Calculated properties

rhombohedral SrBiFeMnO6 (R3, #146), -1.5% uniaxial strain along [0001] by PET-OMat-S (machine-learned potential) → atomic volume 12 Å³ per atom
tetragonal SnZrGe2 (P-4m2, #115) by MACE-MPA-0 (machine-learned potential) → formation energy 0.3 eV per atom
trigonal In4Se3S (P3m1, #156), +2% biaxial strain in the (0001) plane by PBE+D3(BJ) → atomic volume 29 Å³ per atom
W2ReS5Se, sheet by PW91 → electronic DOS in a window of about ±0.2 eV centered on the Fermi energy 0.476 states/eV per atom, spin polarization ratio near the Fermi energy 18.73 %, maximum local spin moment 0.312 Bohr magnetons